Simulation summary

When ordered ZnSe0.25S0.25Te0.5 [I-4] is calculated with WC (remark: doubtful: it includes the strain energy of another functional's geometry), the energy of mixing from Zn2SeTe and Zn2STe in the I-42d structure is 1.118 meV/atom.